Calculated properties

vdW-DF-C09 predicts that Ba3Sr2CaO6 (#5) (remark: doubtful: it includes the strain energy of another functional's geometry) has an enthalpy of mixing ΔH_mix from the C2/m end members Sr5CaO6 and Ba5CaO6 of 19.46 meV atom⁻¹.